{"formula": "bare TiN (100) substrate", "case": "C atom (bonded to 3 H and N; one of 6 alike) of intact adsorbed HfCp(NMe2)3, 0.86 nm⁻² coverage", "xc": "r2SCAN on r2SCAN+rVV10 geometries", "remark": "the hole is probably overscreened in this small cell", "Bader charge of C (with the core hole, counting its charge) [e]": -0.78, "adsorbate's gain of Bader electrons with the core hole (which overstates the charge transfer)": 0.67}
{"formula": "pristine iridium (111) substrate", "case": "C atom (in CO; bonded to O, and to Ir of the surface) of reacted COS (split into CO (on Ir) and S (on Ir)), 0.98 nm⁻² coverage", "xc": "r2SCAN on r2SCAN+rVV10 geometries", "remark": "other products may be lower", "Bader charge of C (ground state) [e]": 1.02, "Bader charge of C (with the core hole, counting its charge) [e]": 0.30, "adsorbate's gain of Bader electrons with the core hole (which overstates the charge transfer)": 1.10}
{"formula": "bare RuAl (110) substrate", "case": "C atom (bonded to 2 C and O, and to Ru of the surface; one of 2 alike) of intact adsorbed acetylacetone (enol), 1.00 nm⁻² coverage", "xc": "r2SCAN on r2SCAN+rVV10 geometries", "Bader charge of C (ground state) [e]": 0.28, "Bader charge of C (with the core hole, counting its charge) [e]": -0.68, "adsorbate's gain of Bader electrons with the core hole (which overstates the charge transfer)": 0.80, "range of the initial-state C 1s shifts over the like atoms (highest less lowest) [eV]": 0.28}
{"formula": "hydroxylated monoclinic ZrO2(-111), with 4.5 bridging OH per nm²", "case": "C atom (in C6H4N3; bonded to N and 2 C; one of 2 alike) of reacted benzotriazole (split into C6H4N3 (on Zr) and H (on O)), coverage 0.75 per nm²", "xc": "r2SCAN on r2SCAN+rVV10 geometries", "remark": "other products may be lower", "Bader charge of C (ground state) [e]": 0.46, "Bader charge of C (with the core hole, counting its charge) [e]": -0.83, "adsorbate's gain of Bader electrons with the core hole (which overstates the charge transfer)": 0.15, "range of the initial-state C 1s shifts over the like atoms (highest less lowest) [eV]": 0.06}
{"formula": "TaN", "sg": "P-6m2, #187", "case": "bound C–vacancy pair, with the vacancy on the N site,, C in 6-fold Ta coordination", "xc": "r²SCAN", "Bader charge of C [e]": -1.69, "Bader volume of C [Å³]": 10.4}
{"formula": "pristine ruthenium (0001) substrate", "case": "C atom (in C4CrO4; bonded to O and Cr; one of 2 alike) of reacted Cr(CO)6 (split into C4CrO4 (on Ru) and 2 × CO (on Ru)), 0.99 nm⁻² coverage", "xc": "r2SCAN on r2SCAN+rVV10 geometries", "remark": "other products may be lower", "Bader charge of C (ground state) [e]": 0.93, "Bader charge of C (with the core hole, counting its charge) [e]": 0.32, "adsorbate's gain of Bader electrons with the core hole (which overstates the charge transfer)": 0.93}
{"formula": "bare Mo(110)", "case": "C atom (bonded to O and Ru, and to 2 Mo of the surface) of intact adsorbed RuCpEt(CO)2, coverage 0.89 per nm²", "xc": "r2SCAN on r2SCAN+rVV10 geometries", "Bader charge of C (ground state) [e]": 0.17, "Bader charge of C (with the core hole, counting its charge) [e]": -0.47, "adsorbate's gain of Bader electrons with the core hole (which overstates the charge transfer)": 1.05}
{"formula": "Ni3Al", "sg": "Pm-3m, #221", "case": "migration of the C interstitial, highest-energy TS for 3D migration, C coordination: 4 Ni + 2 Al", "xc": "r²SCAN", "remark": "run without spin, though r2SCAN would give the crystal moments", "Bader charge of C [e]": -1.24, "Bader volume of C [Å³]": 9.5}
{"formula": "beta-Si3N4", "case": "complex of a C-on-Si substitution and a C-on-Si substitution, charge -2, atom: C with 3 N at 1.45 to 1.50 Å and 1 C at 1.54 Å, part of the defect", "xc": "r²SCAN", "Bader charge of C (ground state) [e]": 1.04}
{"formula": "α-cristobalite SiO2(101) with 4.9 single silanols per nm²", "case": "C atom (in C6H16MoN3; bonded to 3 H and N; one of 2 alike) of the adsorbed product of the step O-Mo(NtBu)2(NMe2)* → O-Mo(NtBu)(NMe2)(NH)* + Me2C=CH2 (earlier: Mo(NtBu)2(NMe2)2 binds at O-H and loses NMe2 as HNMe2), coverage 0.61 per nm²", "xc": "r2SCAN on r2SCAN+rVV10 geometries", "remark": "the product may have lower forms", "Bader charge of C (ground state) [e]": 0.32, "Bader charge of C (with the core hole, counting its charge) [e]": -0.77, "adsorbate's gain of Bader electrons with the core hole (which overstates the charge transfer)": 0.10, "range of the initial-state C 1s shifts over the like atoms (highest less lowest) [eV]": 0.10}
{"formula": "clean CoSi2(111) surface with Si–Co–Si trilayer termination", "case": "C atom (in CO; bonded to O, and to Co of the surface) of reacted Mo(CO)6 (split into C5MoO5 (on Co and Si) and CO (on Co)), 0.91 nm⁻² coverage", "xc": "r2SCAN on r2SCAN+rVV10 geometries", "remark": "other products may be lower", "Bader charge of C (ground state) [e]": 0.84, "Bader charge of C (with the core hole, counting its charge) [e]": 0.13, "adsorbate's gain of Bader electrons with the core hole (which overstates the charge transfer)": 1.10}
{"formula": "(-111)-oriented monoclinic HfO2 after surface hydroxylation (2.3 × 10¹⁴ terminal and 2.3 × 10¹⁴ bridging OH groups/cm²)", "case": "C atom (bonded to 2 H, O and C; one of 4 alike) of intact adsorbed Si(OEt)4, 0.76 nm⁻² coverage", "xc": "r2SCAN on r2SCAN+rVV10 geometries", "Bader charge of C (ground state) [e]": 0.57, "Bader charge of C (with the core hole, counting its charge) [e]": -0.54, "adsorbate's gain of Bader electrons with the core hole (which overstates the charge transfer)": 0.14, "range of the initial-state C 1s shifts over the like atoms (highest less lowest) [eV]": 0.31}
{"formula": "gaseous bis(1-dimethylamino-2-methyl-2-propoxo)tin (Sn(dmamp)2)", "case": "C atom (bonded to 3 H and C; one of 4 alike), one molecule in free space", "xc": "r2SCAN on r2SCAN+rVV10 geometries", "Bader charge of C (ground state) [e]": 0.03, "Bader charge of C (with the core hole, counting its charge) [e]": -1.07, "range of the initial-state C 1s shifts over the like atoms (highest less lowest) [eV]": 0.30}
{"formula": "bare NiAl (110) substrate", "case": "C atom (bonded to 3 H and O) of intact adsorbed MeOH, 1.08 nm⁻² coverage", "xc": "r2SCAN on r2SCAN+rVV10 geometries", "Bader charge of C (ground state) [e]": 0.41, "Bader charge of C (with the core hole, counting its charge) [e]": -0.69, "adsorbate's gain of Bader electrons with the core hole (which overstates the charge transfer)": 0.47}
{"formula": "bare Si(100), with buckled dimers (p(2×2))", "case": "C atom (bonded to O and Cr, and to Si of the surface) of intact adsorbed Cr(CO)6, coverage 0.85 per nm²", "xc": "r2SCAN on r2SCAN+rVV10 geometries", "remark": "less sure, as electrons probably drifted into a level that the hole pulls down", "Bader charge of C (with the core hole, counting its charge) [e]": -0.53, "adsorbate's gain of Bader electrons with the core hole (which overstates the charge transfer)": 0.44}
{"formula": "gaseous tris(methylcyclopentadienyl)scandium (Sc(MeCp)3)", "case": "C atom (bonded to 3 C and Sc; one of 3 alike), one molecule in free space", "xc": "r2SCAN on r2SCAN+rVV10 geometries", "Bader charge of C (ground state) [e]": -0.08, "Bader charge of C (with the core hole, counting its charge) [e]": -1.26}